{"formula": "an N dangling bond (backed by two Si) with added F near the interface of Si3N4 on the polar faces of Al0.25Ga0.75N", "case": "3.3 Å into the amorphous Si3N4 from interface 1, the metal face, (0001), of Al0.25Ga0.75N against Si3N4", "xc": "r²SCAN", "remark": "one site in one model; the site was built around H, so may be tight; a lower structure may be missing; a nearby site is lower; a lower state of another sort isn't counted; not checked against measurements", "binding energy (positive if bound) relative to a free F atom (charge 0 before and after) [eV]": 2.50, "binding energy (positive if bound) relative to a free F atom (Fermi level at the VBM of Al0.25Ga0.75N) [eV]": 2.50}